According to HSEsol, MgS5SeZn5 in P3m1 has a CBM effective mass of 0.19 m_0.
At the DFT-LDA level, BiGeTe3 in P-31m (remark: doubtful: it includes the strain energy of another functional's geometry) shows an E_form of -0.1 eV per atom.